Calculated properties

formula  symmetry  system  method  energy of formation [eV]
strontium iodide  Fm-3m  neutral Sr vacancy defect (VSr), 24-atom supercell, Sr-rich conditions  RPBE  6.61
inverse perovskite lithium barium hydride  -  neutral Li vacancy defect (VLi), supercell size: 40 atoms, reference: pure elements  PBEsol  3.19